First-principles data

gas-phase reaction Rh(Me-amd)(cod) + NH3 → Rh(NH2)(cod) + HMe-amd, Me-amd: N,N'-dimethylacetamidinato, cod: 1,5-cyclooctadiene
functional: r²SCAN-D4//PBE0-D3(BJ)
remark: not checked against measurements; the saddle lies below the separated products; the reactants first form a complex; the barrier from the reactants' complex may be much higher
enthalpy of activation, ΔH‡, at T = 298 K for a single step, with separated reactants as the zero of enthalpy: -13.1 kJ/mol

gas-phase reaction AlH2(CH3) → AlH(CH2) + H2
functional: ωB97M(2)//PBE0-D3(BJ)
remark: the same calculation in ωB97M-V missed its lab check on main-group barriers
ΔH‡_298 (single step): 297.7 kJ/mol

gas-phase reaction SiH3(NSi2H6) + NH3 → SiH3(NH2) + disilazane, NSi2H6: disilylamido
functional: ωB97M(2)//PBE0-D3(BJ)
remark: not checked against measurements; the barrier from the reactants' complex may be much higher
enthalpy of activation, ΔH‡, at T = 298 K for a single step, with separated reactants as the zero of enthalpy: 122.4 kJ/mol

the gas-phase protolysis RhCl(CO)2 + HCOOH → Rh(HCOO)(CO)2 + HCl
functional: ωB97M-V//ωB97X-D3(BJ)
remark: this method missed its lab check on activation energies; the saddle lies below the separated products
enthalpy of activation at 298 K (singlet pathway, from separated reactants): -35.2 kJ/mol